DFT results

## tetragonal ordered CsBr0.5I0.5 (#123)
r²SCAN results
computed energy band gap: 4.44 eV

## trigonal Ge6SiC(11-20) slab (#156), d_slab = 5.7 Å
LDA results
computed energy band gap: 0.00 eV